Simulation summary

1. RuCo4Si10 in No. 71, +0.75% biaxial strain in the (001) plane: PBE density of states within about 0.4 eV of the Fermi level 0.424 states/eV per atom, energy relative to the unstrained cell 1.052 meV/atom, mean in-plane stress, positive in tension 1.560 GPa